First-principles data

[r2SCAN] Cu at the Σ5 (001) twist grain boundary in fcc Al, substituting on the most open Al site, one solute atom per 0.80 nm² (remark: this method missed its lab check): solute segregation energy, referenced to a substitutional site in bulk Al (negative values favour segregation) = 0.36 eV